Simulation summary

Q: What does HSE06 give for a neutral Cs-on-Rb antisite in Cs2RbInI4 (P2/m) (32-atom cell, from the pure elements) (remark: doubtful: it includes the strain energy of another functional's geometry)?
A: The formation energy is 0.0 eV.

Q: What does HSE06 give for a neutral Zn vacancy in SrCa2Zn2Ga2 (R-3m) (28-atom cell, from the pure elements) (remark: doubtful: it includes the strain energy of another functional's geometry)?
A: The formation energy is 1.2 eV.

Q: What does r2SCAN+D3(BJ) give for the neutral point defect V_Cd (site 6 of 7) in trigonal ZnCd7Se5Te3 (P3m1) (48-atom cell, from the pure elements) (remark: doubtful: it includes the strain energy of another functional's geometry)?
A: The formation energy is 2.8 eV.

Q: What does PBEsol give for the neutral point defect Zn_i in trigonal Zn3MgS2Se2 (P3m1) (64-atom cell, from the pure elements)?
A: The formation energy is 2.5 eV.

Task: estimate the PBEsol result for the neutral point defect V_Sn (next to 2 Si and 2 Sn) in orthorhombic Si4GeSn3 (Cmm2) (32-atom cell, from the pure elements).
Answer: formation energy 1.8 eV

Task: estimate the r2SCAN+D3(BJ) result for a neutral Cu interstitial in CuSO3 (C2/m) (30-atom cell, from the pure elements) (remark: doubtful: it includes the strain energy of another functional's geometry).
Answer: formation energy 0.9 eV

Task: estimate the PET-OMat-S (machine-learned potential) result for the neutral point defect Cu_i in rhombohedral hafnium titanium telluride Hf2TiTe6 (R-3) (36-atom cell, from the pure elements) (remark: doubtful: it includes the strain energy of another functional's geometry).
Answer: formation energy 0.4 eV

Task: estimate the HSE06 result for the neutral point defect Li_i in rhombohedral silver technetium iodide Ag2TcI6 (R-3) (36-atom cell, from the pure elements) (remark: doubtful: it includes the strain energy of another functional's geometry).
Answer: formation energy -2.6 eV

Q: What does PBEsol give for a neutral Pt interstitial in BaPt2Al2 (P4/nmm) (30-atom cell, from the pure elements)?
A: The formation energy is 0.6 eV.

Q: What does r2SCAN give for a neutral H interstitial in CsLiCdO2 (C2/m) (30-atom cell, from the pure elements)?
A: The formation energy is 1.0 eV.

Task: estimate the BEEF-vdW result for the neutral point defect H_i in tetragonal Ba2AgZn3In4 intermetallic (P-4m2) (30-atom cell, from the pure elements) (remark: doubtful: it includes the strain energy of another functional's geometry).
Answer: formation energy 0.2 eV

Q: What does PBEsol give for the neutral point defect O_i in orthorhombic ScTeS (Cmcm) (36-atom cell, from the pure elements)?
A: The formation energy is -2.1 eV.

Task: estimate the PBEsol result for a neutral Ga-on-P antisite (site 1 of 6) in In5GaP6 (P3m1) (36-atom cell, from the pure elements).
Answer: formation energy 2.1 eV

Task: estimate the PBEsol result for the neutral point defect V_Ir in tetragonal barium platinum iridium germanide BaPtIrGe2 (I-4m2) (25-atom cell, from the pure elements).
Answer: formation energy 0.9 eV

Q: What does vdW-DF3-opt1 give for the neutral point defect Au_Ta in tetragonal Ta2Pd9Au intermetallic (P4/mmm) (24-atom cell, from the pure elements) (remark: doubtful: it includes the strain energy of another functional's geometry)?
A: The formation energy is 2.0 eV.

Task: estimate the PBEsol result for the neutral point defect V_Yb in orthorhombic ytterbium nickel carbide YbNiC2 (Amm2) (32-atom cell, from the pure elements).
Answer: formation energy 5.2 eV

Task: estimate the PET-OMAD-S (machine-learned potential) result for the neutral point defect V_Cu (site 1 of 3) in tetragonal barium copper tin antimonide Ba2Cu4SnSb3 (P-4m2) (30-atom cell, from the pure elements).
Answer: formation energy 0.3 eV

Task: estimate the r2SCAN+D3(BJ) result for the neutral point defect V_Ga in rhombohedral indium gallium antimonide In4Ga3Sb7 (R3) (28-atom cell, from the pure elements).
Answer: formation energy 2.6 eV

Task: estimate the HSE06 result for the neutral point defect Si_i in trigonal Ge2Si5C5 (P3m1) (48-atom cell, from the pure elements) (remark: doubtful: it includes the strain energy of another functional's geometry).
Answer: formation energy 2.0 eV

Task: estimate the HSE06 result for the neutral point defect Ta_Mo (site 5 of 5) in tetragonal TaWMo5 intermetallic (I4mm) (35-atom cell, from the pure elements) (remark: doubtful: it includes the strain energy of another functional's geometry).
Answer: formation energy -0.1 eV

Task: estimate the SOGGA result for a neutral Zn vacancy in Ti3ZnC2 (P63/mmc) (48-atom cell, from the pure elements) (remark: doubtful: it includes the strain energy of another functional's geometry).
Answer: formation energy 1.9 eV

Task: estimate the r2SCAN+D3(BJ)-ATM+SOC result for a neutral Se interstitial in Sn2SSe2Te (C2/m) (24-atom cell, from the pure elements) (remark: doubtful: it includes the strain energy of another functional's geometry).
Answer: formation energy 0.4 eV

Task: estimate the r2SCAN result for a neutral Ag interstitial in Au5Ag4 (I4/mmm) (27-atom cell, Au-rich).
Answer: formation energy 4.9 eV

Task: estimate the LDA result for the neutral point defect In_i in triclinic Ga5InP3Sb3 (P1) (24-atom cell, from the pure elements) (remark: doubtful: it includes the strain energy of another functional's geometry).
Answer: formation energy 1.7 eV